DFT results

| crystal | case | functional | remark | result |
|---|---|---|---|---|
| a-SiO2 (4.1 OH/nm²) | reaction O-H* + PCl3 → O-PCl2* + HCl, 1.45 nm² cell | optB88-vdW//r²SCAN+rVV10 | r2SCAN+rVV10 missed its lab check on barriers; one patch of a glass that a learned potential made; the slab has a lower form | energy barrier with respect to the adsorbed state 1.42 eV; TS energy relative to separated reactants 0.60 eV |
| Si(110):H (1 H per top Si) | etch step (*Si)(*SiH)SiF2 + H2O(g) → (*SiH)SiF2(OH) + *SiH (H2O breaking the Si-Si back bond; once the site has reacted with 1 HF), 1.25 nm² cell | r²SCAN+rVV10 | this method missed its lab check on barriers; a higher saddle may lie on the way | reaction barrier measured from the adsorbed initial state 0.84 eV; barrier height relative to the separated reactants 0.59 eV; backward barrier 2.18 eV |